{"compound": "HfTiS4", "space_group": "P-3m1, no. 164", "system": "+2.4% axial strain along [0001] at fixed cross-section", "method": "optB88-vdW", "average electron effective mass [m0]": 0.79}
{"compound": "BaSnHf2O6", "space_group": "P4/mmm", "system": "at 10 GPa", "method": "GLLB-SC", "average electron effective mass [m0]": 0.76}
{"compound": "CaSrTi2O6", "space_group": "P4/mmm, no. 123", "system": "keeping the CaSrHf2O6 lattice", "method": "mBJ", "remark": "doubtful", "average electron effective mass [m0]": 0.92}
{"compound": "Ba2ZrSnO6", "space_group": "Fm-3m, no. 225", "system": "+1.5% axial strain along [111] at fixed cross-section", "method": "RPBE", "average electron effective mass [m0]": 0.45}
{"compound": "ZnCdIn4Se8", "space_group": "C2, no. 5", "method": "GGA-PBEsol", "average electron effective mass [m0]": 0.09}
{"compound": "K5AgTe3", "space_group": "P-62m, no. 189", "method": "r2SCAN+rVV10", "average electron effective mass [m0]": 0.27}
{"compound": "BaSrHf2O6", "space_group": "Pmm2, no. 25", "system": "+2% (100) biaxial strain", "method": "GGA-PBE", "remark": "doubtful", "average electron effective mass [m0]": 0.56}
{"compound": "Li5PH2", "space_group": "P4/mmm", "method": "PBE+D3", "average electron effective mass [m0]": 0.47}
{"compound": "rock-salt PbSe", "lab value": "electron mass = 0.07 m_e (300 K)", "method": "r²SCAN", "average electron effective mass [m0]": 0.15}
{"compound": "perovskite YCrO3", "method": "revTPSS", "remark": "not the ground state; doubtful", "average electron effective mass [m0]": 1.94}
{"compound": "CuPt-ordered InGaP2", "system": "+0.75% (0001) biaxial strain", "lab value": "InGaP2 (partially ordered, R3m): electron mass = 0.08 m_e (film, from linear shift of interface free-electron to acceptor line in GaAs/InGaP2 heterostructure, magneto-photoluminescence)", "method": "GGA-PBEsol", "average electron effective mass [m0]": 0.05}
{"compound": "TlGaSe2", "space_group": "I222, no. 23", "system": "+2% uniaxial strain parallel to [010]", "method": "GGA-PBE", "average electron effective mass [m0]": 0.23}